DFT results

Compound & System & Method & Remark & Stable charge with the Fermi level at the VBM of amorphous InGaZn4O7 [e] & Stable charge with the Fermi level at the CBM of amorphous InGaZn4O7 [e] \\
\hline
Zn on Al's site near the interface of amorphous Al2O3 on amorphous InGaZn4O7 & 0.1 Å into the amorphous Al2O3 from interface 2, at a site bonded to 4 O & HISS & one site in one model; shallow levels aren't counted & 0.00 & -1 \\